DFT results

the study of adsorption in HSE06 (starting from r2SCAN's structures) predicts that a (10-11) slab of Ni2PtSi4 (space group R-3m) has a HSE06 ΔE_ads(H) of -0.64 eV, an energy of adsorption of CH3 from the Heyd–Scuseria–Ernzerhof (HSE06) functional of -0.34 eV and a ΔE_ads(H) − ΔE_ads(CH3) (HSE06) of -0.30 eV.
r²SCAN predicts that a (010) slab of SrCoRuO5 (space group P2_1/c) (on: cation) has a H2O adsorption energy (ΔE_ads) at a cationic metal or metalloid center of -0.93 eV, a NH3 adsorption energy (ΔE_ads) at a cationic metal or metalloid center of -0.86 eV and a cation-site adsorption energy of H2O relative to that of NH3 of -0.07 eV.
r²SCAN gives YMo2Fe5Co5 (space group P-1) a largest site-resolved magnetic moment of 2.95 Bohr magnetons, a μ_0M_s of 1.35 T, an abs(P(EF)) of 22 % and an energy gain of the FM state over the most stable alternative spin configuration of 47 meV per magnetic atom.
r²SCAN predicts that B2C18O4F12 (space group P2_1/c) has a density of 2.08 g/cm^3, a decomposition energy (negative if stable) of 222 meV/atom and an E_coh of 5.85 eV per atom.
r²SCAN gives a (112) slab of Pt5InSi (space group P4/mmm) an O adsorption energy (r2SCAN) of 0.244 eV, an OOH adsorption energy (r2SCAN) of 3.04 eV and a r2SCAN adsorption energy of O relative to that of OOH of -2.80 eV.
r²SCAN predicts that spinel CuIn5S8 has an ε∞ (r2SCAN) of 7.50.
r²SCAN predicts that Y3Ni3Si (space group Cmcm) has a mean atomic volume of 18.5 A^3/atom.
r2SCAN+rVV10, against HSE06's band edges predicts that interstitial Cl in AgIn3Sb2Te2 (space group P-4m2) has an EC − ED of 0.33 eV, an acceptor transition level relative to the valence band maximum of 0.12 eV and a deepest defect level measured from the nearest band edge of 0.12 eV.
r²SCAN gives Th3AsN3 (space group R-3) a density of 8.86 g/cm^3, a decomposition energy (negative if stable) of 3 meV/atom and an E_coh of 6.83 eV per atom.
r2SCAN+rVV10 gives RuTa3S6 (space group P6_322) (treated as non-magnetic) a mean atomic volume of 16.9 A^3/atom.
r2SCANh predicts that Ag8Cd4Si4TeS15 (space group Cm) has a mean atomic volume of 22.7 A^3/atom.
r2SCAN+rVV10 predicts that Ag2SnSe3 (space group Cc) has a shear modulus of 11 GPa and a Young's modulus (Y) of 29 GPa.
PBEsol predicts that Co20Al3B6 (space group Fm-3m) has a shear modulus of 122 GPa and a Young's modulus (Y) of 316 GPa.
HSE06 predicts that Ga4SnO8 (space group C2/m) has a minimum vertical separation between the two lowest conduction bands near the CBM (HSE06, up to 5 eV) of 2.95 eV.
r²SCAN predicts that InAlN2 (space group Pmc21) has a mean atomic volume of 12.8 A^3/atom.
r2SCAN+rVV10 predicts that Sc2Al3 (space group Fdd2) has a shear modulus of 49 GPa and a Young's modulus (Y) of 123 GPa.
r²SCAN predicts that UCo2 (space group Fd-3m) has a density of 14.50 g/cm^3, a decomposition energy (negative if stable) of 10 meV/atom, an E_coh of 5.06 eV per atom and an electronic DOS g(EF) of 0.85 per eV per atom. Measurements on it find a density of 13.83 g/cm³ (C15).
r²SCAN gives Hf3Re (space group Immm) a density of 15.05 g/cm^3, a decomposition energy (negative if stable) of -20 meV/atom, an E_coh of 6.90 eV per atom and an electronic DOS g(EF) of 0.57 per eV per atom.
band alignment (HSE06, as a correction to r2SCAN+U) predicts that the (10-14) surface of NiGe(BO3)2 (space group R-3) has a HSE06 conduction band offset relative to GaAs of 0.57 eV, a HSE06 hole injection barrier from GaAs of 3.80 eV and a limiting energy barrier from GaAs at the lowest-energy facet with the HSE06 hybrid functional of 0.57 eV.
r²SCAN gives columbite-type MgV2O6 a magnetic moment of 0.00 Bohr magnetons per atom.
r²SCAN predicts that BaZn(CO3)2 (space group R3) has a B0 of 81 GPa.
r2SCAN+rVV10 gives CuMgGaTe3 (space group Cm) an ε_static (point-charge screening) of 10.9.
r²SCAN predicts that the (111) surface of one-dimensional long-period superstructure PdCu3 (space group P4/mmm) has a γ_surf of 1.82 J m-2.
r²SCAN predicts that MgBeO2 (space group I-42d) has an energy of the self-trapped hole level above the valence band maximum of 2.85 eV and a self-trapping energy EST of a hole of 0.85 eV.